Calculated properties

Formula	Symmetry	Case	Method	Remark	Ionization potential [eV]
Bi<sub>2</sub>Sb<sub>4</sub>S<sub>3</sub>Te<sub>6</sub>	Cm, No. 8	2D slab, number of layers: 1	rVV10	-	5.37
AsP5	-	sheet	sX-LDA	doubtful	5.49
IrSiTe(0 1 0) slab	P2<sub>1</sub>/c, No. 14	film thickness 9.4 Å	HSEsol	-	5.20
ZnBi<sub>2</sub>O<sub>4</sub> (zinc bismuth oxide)	C2/m, No. 12	(0 1 0) facet, film thickness 3.4 Å	BEEF-vdW	-	5.89
Be<sub>2</sub>CdSe<sub>3</sub> (beryllium cadmium selenide)	Fdd2, No. 43	(0 1 0) facet, film thickness 11.6 Å	HSE	-	6.23
Pb<sub>3</sub>S<sub>2</sub>I<sub>2</sub>	-	(110) thin film, thickness ≈ 12 Å, indices referred to the ordered cell, Ge substituted for the outermost Pb	GGA-PBEsol	-	5.67
silicon ditelluride	P2<sub>1</sub>/c, No. 14	2D slab, number of layers: 2	rVV10	-	5.11
magnesium difluoride	-	(110) thin film, thickness t ≈ 10 Å	GGA-PBEsol	-	8.77
Na<sub>3</sub>BrI<sub>2</sub>(1 1 0) slab	I4/mmm, No. 139	film thickness 6.3 Å	BLYP	-	6.00
ordered Sr<sub>0.5</sub>Ca<sub>0.5</sub>TiO<sub>3</sub>(1 0 0) slab	I-42m, No. 121	film thickness 5.4 Å	r²SCAN	-	5.82
scandium orthoaluminate perovskite(1 0 0) slab	Pnma, No. 62	film thickness 5.2 Å	HSE	-	6.88
Rb<sub>2</sub>NaRhBr<sub>6</sub> (rubidium sodium rhodium bromide)	-	(10-10) thin film, thickness ≈ 13 Å, indices referred to the ordered cell, Tl substituted for the outermost Rb	MGGAC	-	6.61
ordered Hg<sub>0.2</sub>Zn<sub>0.8</sub>S<sub>0.2</sub>Te<sub>0.8</sub>(1 0 0) slab	Imm2, No. 44	film thickness 6.4 Å	GGA-PBEsol	-	5.35
ScSb<sub>5</sub>Se<sub>6</sub>Te<sub>3</sub>	-	2D slab	GGA-PBEsol	doubtful	4.76
ordered AlP<sub>0.6</sub>As<sub>0.4</sub>(1 0 0) slab	C2, No. 5	film thickness 17.6 Å	rSCAN	-	5.36
ordered PbS<sub>0.2</sub>Se<sub>0.8</sub>(1 1 0) slab	I4/m, No. 87	film thickness 13.6 Å	N12	-	4.45
RhAsTe(0 0 1) slab	P2<sub>1</sub>3, No. 198	film thickness 6.2 Å	HSEsol	-	5.22
Hf2Zr3Se10	C2/m	sheet, 2 layers	N12-SX	-	5.98
ilmenite-type sodium manganese trichloride(10-11) slab	-	film thickness 21.6 Å	r²SCAN	-	5.89
BeGeN<sub>2</sub>(0 1 0) slab	Pna2<sub>1</sub>, No. 33	film thickness 14.8 Å	optB86b-vdW	-	6.23
CrCdO6I	P312	(11-20) surface, 10.2 Å film	HSE	not the ground state	7.07
TiS2	-	sheet	GGA-PBEsol	-	5.81
TiSi<sub>2</sub>C<sub>3</sub>(11-20) slab	P3m1, No. 156	film thickness 6.3 Å	HSE	-	5.05
Sc<sub>2</sub>Ga<sub>3</sub>AlN<sub>6</sub> (scandium gallium aluminum nitride)	Cmmm, No. 65	(0 1 0) facet, film thickness 6.4 Å	TM	-	3.72